BaCuAlP2 (No. 67) / r2SCAN / E_hull: 99 meV atom⁻¹ / cohesion energy: 4.05 eV/atom / calculated density: 4.30 g/cm3
TiVO4 (No. 8) / r2SCAN+U / E_VBM − E_VBM(opposite spin): 1.56 eV / fully spin-polarised energy range at the bottom of the conduction band: 0.41 eV